Simulation summary

Q: What does HSE (33% exact exchange) with PBEsol spin-orbit shift give for ZnTe with 10^17.9 arsenic dopant atoms per cubic centimetre, synthesized at 700 °C with the anion share set to 0.5?
A: The E$_{A}$ − E$_{V}$ is 0.0481 eV.

Q: What does VASP (PBEsol with hybrid band edges) give for AlN, doped with 10^17.9 cm⁻³ Mg, grown at 650 °C with anion share 1 and 10^0 bar of hydrogen (remark: hydrogen from H2 or its compound with the anion, whichever gives it the lower chemical potential)?
A: The E$_{A}$ − E$_{V}$ is 1.22 eV.

Task: estimate the VASP (PBEsol with hybrid band edges) result for gallium-doped GeO$_{2}$ with a dopant concentration of 10^18 cm⁻³, grown at 1000 °C with anion share 1 and a hydrogen partial pressure of 10^0 bar (remark: hydrogen from H2 or its compound with the anion, whichever gives it the lower chemical potential).
Answer: E$_{A}$ − E$_{V}$ 0.178 eV

Task: estimate the HSE (33% exact exchange) result for SnSe with 10^19.04 thallium dopant atoms per cubic centimetre, synthesized at 300 °C with the anion share set to 1.
Answer: E$_{A}$ − E$_{V}$ 0.00324 eV

Q: What does our DFT code (r²SCAN) give for Cu$_{2}$O grown at 600 °C and anion share 0.2 with Na and S doping concentrations of 10^16 and 10^18.5 cm⁻³?
A: The E$_{A}$ − E$_{V}$ is 0.145 eV and the log₁₀ of the charge carried by compensating defects in e per cm³ is 13.69.

Task: estimate the HSE06 with charged-cell correction result for aluminum-doped 4H-SiC with a doping concentration of 10^20.4 cm⁻³, grown at 2200 °C, an anion share of 0.9 and a hydrogen pressure of 10^−1 bar (remark: hydrogen from H2 or its compound with the anion, whichever gives it the lower chemical potential).
Answer: E$_{A}$ − E$_{V}$ 0.213 eV

Task: estimate the HSE (33% exact exchange) result for AlN–GaN alloy (2% GaN) doped with Mg to 10^15 cm⁻³, grown at 1275 °C, anion share 1 and a hydrogen partial pressure of 10^0 bar, with a post-growth anneal at 1275 °C (remark: hydrogen from H2 or its compound with the anion, whichever gives it the lower chemical potential).
Answer: E$_{A}$ − E$_{V}$ 0.900 eV

Q: What does VASP (PBEsol with hybrid band edges) give for Ge_(1−x)Si_x (x = 10%) doped with 10^20.48 cm⁻³ Al and grown at 425 °C?
A: The E$_{A}$ − E$_{V}$ is 0.00952 eV.

Task: estimate the HSE (33% exact exchange) with PBEsol spin-orbit shift result for CuI with 10^17 zinc dopant atoms per cubic centimetre, synthesized at 350 °C with the anion share set to 0.77.
Answer: E$_{A}$ − E$_{V}$ 0.150 eV

Q: What does our DFT code (r²SCAN) give for CuInSe$_{2}$-based alloy (CuGaSe$_{2}$ fraction: 30%, dopant: Li, doping level: 10^19/cm³, growth temp.: 580 °C, anion share: 1, Cu share: 0.75)?
A: The E$_{A}$ − E$_{V}$ is 0.0393 eV.

Task: estimate the HSE (33% exact exchange) with charged-cell correction result for GaAs, doped with 10^20.6 cm⁻³ Be, grown at 1000 °C with anion share 0.67.
Answer: E$_{A}$ − E$_{V}$ 0.0205 eV

Task: estimate the DFT code (r²SCAN) result for 4H-SiC with aluminum and arsenic doping concentrations of 10^18.4 and 10^20 cm⁻³, respectively, annealed at 2050 °C after growth at 2050 °C with an anion share of 1 and a hydrogen pressure of 10^−1 bar (remark: hydrogen from H2 or its compound with the anion, whichever gives it the lower chemical potential).
Answer: E$_{A}$ − E$_{V}$ 0.160 eV and supersaturation Δμ 1.13 eV

Task: estimate the HSE06 with charged-cell correction result for WSe2, doped with 10^20.64 cm⁻³ Ta, grown at 900 °C with anion share 0.6.
Answer: E$_{A}$ − E$_{V}$ 0.151 eV

Q: What does VASP (PBEsol with hybrid band edges) give for GeO$_{2}$–SnO$_{2}$ alloy (5% SnO$_{2}$) doped with In to 10^15 cm⁻³, grown at 1050 °C, anion share 1 and a hydrogen partial pressure of 10^0 bar, with a post-growth anneal at 750 °C (remark: hydrogen from H2 or its compound with the anion, whichever gives it the lower chemical potential)?
A: The E$_{A}$ − E$_{V}$ is 0.118 eV.

Q: What does HSE (33% exact exchange) with PBEsol spin-orbit shift give for CuBr with 10^16 lithium dopant atoms per cubic centimetre, synthesized at 100 °C with the anion share set to 1?
A: The E$_{A}$ − E$_{V}$ is 0.238 eV.

Task: estimate the VASP (PBEsol) result for magnesium-doped c-GaN with a doping level of 10^15.2 cm⁻³, grown in 10^0 bar of hydrogen at 1250 °C (anion share 1) and post-annealed at 1250 °C (remark: hydrogen from H2 or its compound with the anion, whichever gives it the lower chemical potential).
Answer: E$_{A}$ − E$_{V}$ 0.127 eV